First-principles data

[HSE06-D3(BJ) on r²SCAN+rVV10 geometries] bilayer of GaSe-type In2SSe (S-In-In-Se from the bottom) on InSe midway between AbbA BccB and AbbA CaaC stacking, stacking listed bottom to top, anions in uppercase, layers strained to a common in-plane lattice constant (remark: not checked against measurements; sensitive to the layer spacing, which this method didn't relax): sliding energy measured from the AbbA BccB registry = 29.86 meV per unit cell
[DFT-r2SCAN] amorphous indium gallium zinc oxide with an atomic ratio of In:Ga:Zn = 2:1:2, Ga atom (bonded to 4 O; 2.31 Å from the defect) at an O vacancy holding two H (charge +2; as one H on metal and a hydroxyl; the missing O was bonded to 2 In, 1 Ga and 1 Zn; nearest metals Zn at 1.9 Å, In at 2.2 Å, Ga at 2.4 Å, In at 2.6 Å and Zn at 3.2 Å) (remark: not checked against measurements; a learned potential made the glass; without the cell's charged background, about 0.2 eV higher per unit of positive charge; with the core hole its sign may differ): ΔEB(Ga 1s, initial state) with respect to the pristine-film Ga average = 0.00 eV, Ga 1s binding energy shift in the initial-state approximation, relative to the same atom without the defect = 0.02 eV
[DFT-r2SCAN] gold (Fm-3m, cubic), substrate-free layer, 1.43 nm thick, parallel to the (111) plane, 6 monolayers (remark: not checked against measurements): excess energy with respect to bulk at 0 K = 0.134 eV per atom, surface excess energy based on nominal area at 0 K = 0.87 J m-2
[RPBE//rev-vdW-DF2] reaction SiCl3CH3* → SiCl2CH3* + Cl* on Si-terminated ZrSi2(021) (axes c < a < b) (remark: DFT didn't follow the whole path): TS energy vs. gas-phase reactant = 0.99 eV
[LC-ωPBE-D3(BJ)/SMD//B3LYP-D4] the aqueous cleavage of the Y-O bond of YF2(H2O)-OY(OH)2(H2O) (a cluster model of Y2O3) by HF2⁻, 3 further explicit waters, etchant at 1 mol/L, a path on which the metal first binds the new group (remark: this method missed its lab check; rough, as its top isn't a saddle; the metal has fewer neighbors than in many solids, so may react far more easily than its film; the metal may hold too few waters; ωB97M-V's barriers on metals are below measured ones; forms with a further bridge, which can be much lower, were left out): Gibbs energy of activation at 25 °C taken as the largest increase from the reactants or any preceding minimum = 36.6 kJ mol⁻¹, base-10 logarithm of the per-bond Eyring rate in s⁻¹ at 25 °C and an etchant concentration of 1 mol L⁻¹ = 6.4
[optB88-vdW//rev-vdW-DF2] Ir(C2H4)2Cp adsorbed on Ir(111) (remark: the same calculation in rev-vdW-DF2 missed its lab check): formation energy (against Ir(C2H4)2Cp(g)) = -1.12 eV, E_f [reference phases: Ir(s), CH4(g), H2(g)] = 9.63 eV
[optB88-vdW//rev-vdW-DF2] SiClI2(ads) → SiI2(ads) + Cl(ads) on Si-terminated tetragonal MoSi2(112) (remark: the same calculation in rev-vdW-DF2 missed its lab check; the saddle is mainly another motion than the bond's breaking): activation barrier relative to the adsorbed reactant = 0.20 eV
[PBEsol + Boltzmann transport with a constant mean free path] Ru2SrP2 (I4/mmm, tetragonal), at the r2SCAN equilibrium geometry (remark: the same calculation in r2SCAN missed its lab check): ordinary Hall coefficient for B ∥ a and ωcτ ≪ 1 at 295 K (RH < 0 for electrons) = 4.24 ×10⁻¹⁰ m³/C, ordinary weak-field Hall coefficient at 295 K with the field along the c axis (negative for electron-like carriers) = -4.04 ×10⁻¹⁰ m³/C, ordinary RH at 295 K (low-field limit, directional average, negative if electron-like) = 1.48 ×10⁻¹⁰ m³/C
[DFT-PBEsol] Hf-doped rutile TiO2 (1 Hf replacing Ti in 8 formula units), (001)-oriented film under 0% biaxial strain, space group C2/m (remark: not checked against measurements): E(strained) − E(stress-free) = 0.0 meV per formula unit, mean in-plane stress (positive for tension) = 0.0 GPa
[transition-state theory on rev-vdW-DF2//r²SCAN+rVV10] a-HfO2 (6.7 OH/nm²), reaction OH* + HCOOH → O2CH* + H2O, surface cell area 1.19 nm², p = 10 Pa (remark: this method missed its lab check on sticking probabilities; an upper limit; no saddle was found; one patch of a glass that a learned potential made): log₁₀ of the net reaction rate per surface site (s⁻¹) at 150 °C, side reactions ignored = 4.6, log₁₀ of the net reaction rate per surface site (s⁻¹) at 250 °C, side reactions ignored = 4.5, log₁₀ of the net reaction rate per surface site (s⁻¹) at 350 °C, side reactions ignored = 4.5, log₁₀ of the net reaction rate per surface site (s⁻¹) at 450 °C, side reactions ignored = 4.5
[r²SCAN+rVV10] O-covered RuAl(110) at a coverage of 1.0 O atoms/nm², starting from the clean surface, 1.00 nm^2 surface supercell (remark: r2SCAN+rVV10's magnetism here may be an artefact): initial mean Bader charge of surface Ru later bonded to 1 added O = -1.83 e, mean net atomic charge (Bader) after modification, surface Ru with 1 added O neighbors = -1.19 e, ⟨d(Ru–Al)⟩ of the intact back bonds before modification for surface Ru bonded to 1 of the added O atoms = 2.577 Å, ⟨d(Ru–Al)⟩ of the intact back bonds after modification for surface Ru bonded to 1 of the added O atoms = 2.632 Å
[ωB97M-V/SMD//B3LYP-D4] first intermediate in the aqueous cleavage of the Si-O bond of Si(OH)2-O in the ring Si(OH)2O(Si(OH)2O)3 (a cluster model of SiO2) by HF2⁻, 3 further explicit waters, etchant at 1 mol/L, associative path; at this point: adduct: Wiberg index of the scissile Si–O bond to the leaving group = 0.68, IAO net charge q(Si) of the central atom = 1.93 e, net atomic charge of the leaving O from IAO population analysis = -1.02 e, Wiberg bond index of the newly formed Si–F bond = 0.48